First-principles data

HSE06 predicts that Zn_{Y} in cubic Y2O3 [Ia-3] (charge +2, spin 3/2, on the Y site with 6 O at a mean 2.28 Å, about C3 symmetry, nucleus: Y with 6 O at 2.22 to 2.33 Å, 2.3 Å from the atom with the most spin, mean of 3 alike) (remark: a lower, rearranged state exists; the ground state is unsure; the isotropic part lacks core polarization) has an A_iso(⁸⁹Y) of 2.16 MHz and an Y-89 axial HFCC b (A∥ = a_iso + 2b) of -0.21 MHz.
HSE06 predicts that the Va_{N}–Y_{Al} center in wurtzite AlN [P6_3mc] (charge -2, spin 1/2, about Cs symmetry, nucleus: Y with 4 N at 2.22 to 2.90 Å, part of the defect and with the most spin) (remark: hardly checked against measurements for such a metal; the orbital term is left out, and may be large; the isotropic part lacks core polarization) has an A_iso(⁸⁹Y) of -21.1 MHz and an Y-89 axial HFCC b (A∥ = a_iso + 2b) of -12.5 MHz.
HSE06 gives the Y_{Al}–La_{Al} center in α-Al2O3 (charge +1, spin 1/2, about C1 symmetry, nucleus: Y with 10 O at 2.02 to 3.06 Å, part of the defect, 2.51 Å from the atom with the most spin) (remark: the isotropic part lacks core polarization) an A_iso(⁸⁹Y) of 7.62 MHz and an Y-89 axial HFCC b (A∥ = a_iso + 2b) of -0.31 MHz.
r2SCAN on HSE06 geometries gives C on O's site next to Y on Zr's site in HfZrO4 [Pc] (polar orthorhombic phase, Hf and Zr in alternate (001) planes, charge +2, spin 1/2, on the O site with 2 Hf and 2 Zr at a mean 2.19 Å, about C1 symmetry, nucleus: Y with 7 O at 2.11 to 2.82 Å, part of the defect, 3.3 Å from the atom with the most spin) (remark: the isotropic part lacks core polarization) an A_iso(⁸⁹Y) of 0.43 MHz and an Y-89 axial HFCC b (A∥ = a_iso + 2b) of -0.06 MHz.
DD-PBE0 on HSE06 geometries predicts that the Y_{Zr}–C_{O} center in baddeleyite (ZrO2) (charge +2, spin 1/2, on the O site with 3 Zr at a mean 2.09 Å, about C1 symmetry, nucleus: Y with 6 O at 2.15 to 2.30 Å and 1 C at 2.67 Å, part of the defect, 2.67 Å from the atom with the most spin) (remark: the isotropic part lacks core polarization) has an A_iso(⁸⁹Y) of 1.77 MHz and an Y-89 axial HFCC b (A∥ = a_iso + 2b) of -0.23 MHz.